- GdPRu [P4/nmm, tetragonal]: DFT (r2SCAN) magnetic moment 0.0 Bohr magnetons per atom
- CaSn₃ [Pm-3m, cubic]: DFT (PBE) volumetric mass density 6.04 g cm⁻³, formation energy with respect to competing phases -36 meV/atom, cohesive energy (E_coh) 3.25 eV/atom, Fermi-level density of states 0.25 per eV per atom [lab value: density = 6.01 g/cm³ (273 K)]
- monticellite (CaMgSiO4) [Pnma]: r2SCAN+U ΔSCF, scaled to measurement predicted lowest 4f → 5d excitation energy of Eu²⁺ 2.46 eV
- TiPtAl5 [P4/mmm], interstitial He: DFT (r2SCAN) Eb of one added He atom -1.39 eV, partial atomic volume of a single added He atom 3.8 Å³, change in total magnetic moment of the cell on adding one He atom 0.00 μB
- Sn2OIF [Cmme], (021) surface: HSE06, with the vacuum from r2SCAN+rVV10 ionization potential from the HSE06 hybrid functional 5.89 eV, E_vac − EC (HSE06) 3.77 eV
- La4In3Te [Pm-3m]: DFT (r2SCAN) magnetic moment 0.1 Bohr magnetons per atom
- KN₃ (potassium azide) [R-3m, rhombohedral], (11-26) surface plane: r2SCAN+rVV10 specific surface energy 0.3 J m-2
- KNa₃O₅W [P-1, triclinic]: DFT (r2SCAN) volumetric mass density 4.74 g cm⁻³, formation energy with respect to competing phases 21 meV/atom, cohesive energy (E_coh) 4.77 eV/atom
- 0.5 µm of Si, doped to 2e15 cm⁻³: VASP (PBE) breakdown voltage (BV) 14.9 V, impact ionisation threshold for electrons 1.99 eV, electron drift velocity vd at breakdown 1.10 10⁷ cm/s
- CsPb₂Pt₅Ti [P4/mmm, tetragonal]: r2SCAN+rVV10 V/N 23 Å^3/atom
- STeY [Cmce, orthorhombic]: DFT (r2SCAN) calculated band gap 0.5 eV
- CaTiCl6 [P312]: rev-vdW-DF2 magnetic moment 0.0 Bohr magnetons per atom
- ordered Rb₀.₅K₀.₅Pt₂ [F-43m, cubic]: r2SCAN+rVV10 volumetric mass density 12.77 g cm⁻³, formation energy with respect to competing phases 76 meV/atom, cohesive energy (E_coh) 4.54 eV/atom, Fermi-level density of states 0.36 per eV per atom
- W Σ5(210) with B and C: our DFT code (PBE) grain boundary energy per unit area -2.33 J m-2, embrittling potency -0.409 eV per solute, grain boundary expansion 0.717 angstrom
- F₂Na₅O₆Sc₃ [R-3m, rhombohedral]: G0W0 from r2SCAN minimum direct band gap Eg (G0W0 on r2SCAN) 7.59 eV, direct QP gap minus fundamental QP gap (G_0W_0 from r2SCAN) 0.44 eV
- Cu3Ga/Ir/Ru(0001) at −1% strain, 300 °C, 10000 Pa: RPBE E_exch with layer 2 (minimum) 0.97 eV, activation energy for O + H 1.09 eV
- BiAsO₄ (bismuth arsenate) [P2₁/c, monoclinic]: DFT (r2SCAN) calculated minimum vertical gap between the valence and conduction bands 4.09 eV
- Ni₄Sc₃Sn₃ [P3m1, trigonal]: DFT (r2SCAN) volumetric mass density 6.91 g cm⁻³, formation energy with respect to competing phases -16 meV/atom, cohesive energy (E_coh) 4.68 eV/atom, Fermi-level density of states 0.48 per eV per atom
- HKMG stack (TiN gate, 2.6 nm HfO₂ HK, 0.4 nm SiO₂ IL, O plane containing 2 N): our DFT code (PBE) Vth -0.0227 V, log₁₀(J_gate) -4.23 A/cm², effective metal work function 4.18 eV, separation work 5.46 J m-2
- PbThF8 [P-1], gap: HSE06, wavelength: 589, thickness: 500: HSE06 (with PBE's spin-orbit coupling added) calculated lowest direct gap minus fundamental gap (SOC included) 0.08 eV
- CdI2-type magnesium iodide, (0001) surface plane: DD-RSH-CAM, with the vacuum from r2SCAN+rVV10 DD-RSH-CAM ionization energy (IE) of the lowest-energy facet 7.34 eV, E_vac − E_CBM (DD-RSH-CAM) 2.05 eV
- HgGa₂S₄ (mercury thiogallate) [I-4, tetragonal]: HSE06+D3 formation energy -0.7 eV/atom
- B₄Cr₃ [Immm, orthorhombic]: DFT (PBE) formation energy -0.5 eV/atom [lab value: formation enthalpy = -281.2 kJ/mol, or -0.4163 eV/atom (orthorhombic, 298 K)]
- gallium-doped GeO₂ with a dopant concentration of 10^15 cm⁻³, annealed at 1100 °C after growth at 1100 °C, an anion share of 1 and a hydrogen partial pressure of 10^0 bar: our DFT code (r2SCAN) (remark: hydrogen from H2 or its compound with the anion, whichever gives it the lower chemical potential) Fermi level EF at T = 300 K 0.275 eV, thermodynamic supersaturation -2.46 eV